DFT (r2SCAN) predicts that amorphous InGaZnO4 with an O vacancy (64 sampled electron trap sites, E_F at the CBM) (remark: a learned potential made the glass; not checked against measurements) has a share of sites whose stable charge is +2 of 84 % and a share of sites whose stable charge is 0 of 16 %.